| Crystal | Space group | System | Method | Remark | Result | experimental value |
|---|---|---|---|---|---|---|
| AlGa2N3 | Cmcm | - | rev-vdW-DF2 | - | conduction-band effective mass 0.21 m0 | - |
| Ta4BC | P4/mcc, #124 | - | revPBE | - | N(E) within ~0.4 eV of EF 0.433 states/eV per atom | - |
| MnFe3 | Pm-3m, #221 | (001) plane strained biaxially by +1% | GGA-PBE | doubtful; without LO-TO splitting | highest phonon wavenumber at q = 0 (without LO–TO splitting) 203 cm^-1 | - |
| SnWO5 | Pmc2_1, #26 | [001] axis strained uniaxially by +1% | r²SCAN | - | average volume per atom 15.9 Å³/atom | - |
| Hg2Zn3S4Se | Imm2, #44 | - | GGA-PBEsol | - | computed lowest direct bandgap 0.452 eV | - |
| BN | F-43m, #216 | - | PET-OMAD-S (machine-learned potential) | - | bulk modulus K 364 GPa | bulk modulus = 400 GPa (zinc blende, 300 K, adiabatic, derived from elastic constants) |
| TaAs2 | I4/mmm, #139 | - | MACE-MPA-0 (machine-learned potential) | - | average volume per atom 17.0 Å³/atom | - |
| Cd4SSeTe2 | Cm, #8 | - | HSE06@PBE | - | computed lowest direct bandgap 0.817 eV | - |